{"formula": "amorphous Ga-Zn-O with Ga:Zn = 5:1", "case": "O atom (bonded to 3 Ga; 3.75 Å from the defect) at an O vacancy with one H 2.0 Å away (charge -1; as H on metal; the missing O was bonded to 3 Ga; the metals nearest to the vacant site are Ga at 1.2 Å, Ga at 1.5 Å, Ga at 2.9 Å, Ga at 3.3 Å and Ga at 3.5 Å)", "xc": "HSE06 on r2SCAN geometries", "remark": "such values missed their lab check; a learned potential made the glass; metals trap two of the electrons; includes a lasting rearrangement of the glass", "NQCC C_Q for ¹⁷O [MHz]": 4.62}
{"formula": "a-In–Ga–Zn–O with cation ratio In:Ga:Zn = 2:1:3", "case": "O atom (bonded to 2 In, 1 Ga and 1 Zn at 1.83 to 2.35 Å), defect-free, melt-quenched sample 7", "xc": "HSE06 on r2SCAN geometries", "remark": "such values missed their lab check; a learned potential made the glass", "NQCC C_Q for ¹⁷O [MHz]": -2.93}
{"formula": "a-In–Ga–Zn–O with cation ratio In:Ga:Zn = 1:3:6", "case": "O atom (bonded to 1 In, 2 Ga and 1 Zn; 3.71 Å from the defect) at two interstitial H from a split H2 (charge 0; as one H on metal and a hydroxyl; the metals nearest to either H are Zn at 1.7 Å, Zn at 1.8 Å, Ga at 2.3 Å, Zn at 2.5 Å and In at 2.7 Å)", "xc": "HSE06 on r2SCAN geometries", "remark": "such values missed their lab check; a learned potential made the glass", "NQCC C_Q for ¹⁷O [MHz]": -2.39}
{"formula": "a-In–Ga–Zn–O with cation ratio In:Ga:Zn = 2:1:2", "case": "O atom (bonded to 2 In and 1 Zn; 3.15 Å from the defect) at an O vacancy holding one H (charge -1; as H on metal; the missing O was bonded to 1 In, 1 Ga and 1 Zn; nearest metals Ga at 1.8 Å, Zn at 1.9 Å, Zn at 2.5 Å, In at 2.7 Å and Ga at 3.6 Å)", "xc": "r2SCAN", "remark": "such values missed their lab check; a learned potential made the glass; it may ionize in a larger cell; metals trap two of the electrons, and in HSE06 such forms are almost never as stable as charge +1", "NQCC C_Q for ¹⁷O [MHz]": 5.19, "asymmetry parameter η of the electric field gradient tensor": 0.33}
{"formula": "a-In–Ga–Zn–O with cation ratio In:Ga:Zn = 2:3:1", "case": "O atom (bonded to 1 In, 2 Ga and 1 Zn; 2.75 Å from the defect) at an O vacancy holding one H (charge -1; as H on metal; the missing O was bonded to 2 In, 1 Ga and 1 Zn; nearest metals In at 2.1 Å, Zn at 2.1 Å, Ga at 2.3 Å, In at 2.9 Å and Ga at 3.4 Å)", "xc": "HSE06 on r2SCAN geometries", "remark": "such values missed their lab check; a learned potential made the glass; it may ionize in a larger cell; metals trap two of the electrons, and in HSE06 such forms are almost never as stable as charge +1", "NQCC C_Q for ¹⁷O [MHz]": 1.55}
{"formula": "amorphous Ga-Zn oxide (Ga:Zn = 1:2)", "case": "O atom (bonded to 1 Ga and 3 Zn at 1.89 to 2.04 Å), defect-free, quenched sample 3", "xc": "HSE06 on r2SCAN geometries", "remark": "such values missed their lab check; a learned potential made the glass", "NQCC C_Q for ¹⁷O [MHz]": -2.69}
{"formula": "In2O3 in the amorphous phase", "case": "O atom (bonded to 4 In; 2.64 Å from the defect) at an O vacancy with one H 2.6 Å away (charge -1; as H on metal; the missing O was bonded to 4 In; the metals nearest to the vacant site are In at 1.8 Å, In at 2.1 Å, In at 2.3 Å, In at 3.0 Å and In at 3.9 Å)", "xc": "HSE06 on r2SCAN geometries", "remark": "such values missed their lab check; a learned potential made the glass; it may ionize in a larger cell; metals trap two of the electrons, and in HSE06 such forms are almost never as stable as charge +1", "NQCC C_Q for ¹⁷O [MHz]": 1.98}
{"formula": "amorphous In-Zn-O with In:Zn = 1:2", "case": "O atom (bonded to 2 In and 2 Zn at 1.96 to 2.23 Å), defect-free, melt-quenched sample 4", "xc": "HSE06 on r2SCAN geometries", "remark": "such values missed their lab check; a learned potential made the glass", "NQCC C_Q for ¹⁷O [MHz]": -2.53}